| crystal | system | functional | remark | molecular adsorption energy, E(surface + molecule) − E(surface) − E(molecule) [eV] |
|---|---|---|---|---|
| bare tungsten(110) | tricarbonyl(trimethylenemethane)ruthenium adsorbed on a full inhibitor layer of pyridine (bound by pyridine → C5H4N* + ½ H2; 4.7 per nm²), less one molecule per cell,, 1.48 nm² periodic slab model | rev-vdW-DF2//r2SCAN+rVV10 | not checked against measurements | -0.67 |
| amorphous Si3N4 with 4.3 NH2 and 4.3 NH per nm² | bis(ethylcyclopentadienyl)ruthenium adsorbed on a full inhibitor layer of benzotriazole (bound by benzotriazole + NH2* → C6H4N3* + NH3; 3.4 per nm²), 1.16 nm² cell | HSE06-D3(BJ)//r2SCAN+rVV10 | not checked against measurements; one patch of a glass that a learned potential made; the slab has a lower form | -0.74 |
| TiN (100), bare | HCOOH adsorbed, 1.16 nm² periodic slab model | rev-vdW-DF2//r2SCAN+rVV10 | not checked against measurements | -1.00 |
| hydroxylated SiO<sub>2</sub>(101) in the α-cristobalite phase with 4.9 single (Q³) silanol sites per nm² | MoCl5 adsorbed, 1.63 nm² periodic slab model | optB88-vdW//r2SCAN+rVV10 | not checked against measurements; includes a surface proton's move | -1.07 |
| amorphous Al<sub>2</sub>O<sub>3</sub> with 7.2×10¹⁴ OH/cm² | MoCl5 adsorbed on a full inhibitor layer of dichlorodimethylsilane (bound by SiMe2Cl2 + H* → SiC2H6Cl* + HCl; 3.6 per nm²), 1.11 nm² periodic slab model | r2SCAN+rVV10 | not checked against measurements; one patch of a glass that a learned potential made; the slab has a lower form | -0.51 |
| amorphous HfO<sub>2</sub> with 6.7×10¹⁴ OH/cm² | (cyclopentadienyl)tris(dimethylamido)hafnium adsorbed on a full inhibitor layer of 3-hexyne (bound by hexyne + H* → C6H11*; 2.5 per nm²), 1.19 nm² periodic slab model | HSE06-D3(BJ)//r2SCAN+rVV10 | not checked against measurements; one patch of a glass that a learned potential made | -0.80 |
| bare ruthenium(0001) | Hf(NO3)4 adsorbed on a full inhibitor layer of (dimethylamino)trimethylsilane (bound by SiMe3(NMe2) → SiC5H14N* + ½ H2; 1.9 per nm²), less one molecule per cell,, 1.57 nm² periodic slab model | optB88-vdW//r2SCAN+rVV10 | not checked against measurements | -2.53 |
| Si(100)-(2×1), with one OH and one H on each dimer, and every OH on the same side of the row | MoO2Cl2 adsorbed, 1.18 nm² cell | rev-vdW-DF2//r2SCAN+rVV10 | not checked against measurements | -0.83 |
| bare molybdenum(110) | tricarbonyl(trimethylenemethane)ruthenium adsorbed on a full inhibitor layer of trimethoxy(propyl)silane (bound by Si(nPr)(OMe)3 → SiC5H13O2* + CH2O* + ½ H2; 2.0 per nm²), 1.54 nm² periodic slab model | rev-vdW-DF2//r2SCAN+rVV10 | not checked against measurements | -0.59 |
| hydroxylated monoclinic ZrO2(-111), with 4.5 bridging OH per nm² | bis(ethylcyclopentadienyl)ruthenium adsorbed on a full inhibitor layer of butylphosphonic acid (bound by BuPO3H2 + OH* → PC4H10O3* + H2O; 4.5 per nm²), less one molecule per cell,, 1.33 nm² cell | HSE06-D3(BJ)//r2SCAN+rVV10 | not checked against measurements; the reference layer relaxed to a lower form | -0.97 |
| bare copper(111) | tricarbonyl(trimethylenemethane)ruthenium adsorbed on a full inhibitor layer of pyridine (bound by pyridine → C5H4N* + ½ H2; 4.7 per nm²), 1.48 nm² periodic slab model | rev-vdW-DF2//r2SCAN+rVV10 | not checked against measurements | -0.43 |
| bare platinum(111) | tetrakis(dimethylamido)hafnium adsorbed on a full inhibitor layer of butanethiol (bound by BuSH → C4H9S* + ½ H2; 5.4 per nm²), 1.67 nm² periodic slab model | optB88-vdW//r2SCAN+rVV10 | not checked against measurements | -0.82 |